DFT results

When Ti diffusion by exchange with a vacancy in PtAl2 (platinum dialuminide) (Fm-3m, cubic) (Al-site substitutional–vacancy pair, vacancy also on the Al site) is calculated with PBEsol on r2SCAN geometries (remark: not checked against measurements), the solute–vacancy binding energy (positive = attractive) is 0.12 eV.